Simulation summary

Compound & Symmetry & Method & Result \\
\hline
AgNd4LiO8 & Cmmm, no. 65 & r²SCAN & nearest neighbours (Ag–O) 2.00 Å; nearest neighbours (Li–O) 2.02 Å; nearest neighbours (Nd–O) 2.35 Å \\
AgTlB2Cl8 & R-3, no. 148 & r2SCAN+rVV10 & nearest neighbours (B–Cl) 1.85 Å; nearest neighbours (Ag–Cl) 2.75 Å; nearest neighbours (Tl–Cl) 3.38 Å \\
NbScAs & Pnma, no. 62 & r²SCAN & nearest neighbours (Nb–As) 2.64 Å; nearest neighbours (Sc–As) 2.79 Å \\
ThVO4Cl & C2/m & r²SCAN & nearest neighbours (V–O) 1.68 Å; nearest neighbours (Th–O) 2.30 Å; nearest neighbours (Th–Cl) 2.87 Å \\